DFT results

Cd3Al2Se6 (cadmium aluminum selenide) in R3 (keeping the Zn3Al2Se6 lattice) was studied in DFT-HSE06, where its theoretical E_g^dir equals 2.538 eV.
Within DD-PBE0, B2PAs in R3m (-2.4% (10-10) biaxial strain) is found to have a theoretical E_g^dir of 3.296 eV.
Within DFT-HSE06, ThCu2As2 (thorium copper arsenide) in P-3m1 (keeping the ThCu2P2 lattice) (remark: doubtful: the gap is so narrow that the bands may be crossed or inverted) is found to have a theoretical E_g^dir of 0.850 eV.
ScKSiSe2S2 in P21 was studied in DFT-HSE06, where its theoretical E_g^dir equals 3.024 eV and its hole effective mass m_h* harmonically averaged over directions equals 1.250 m_e.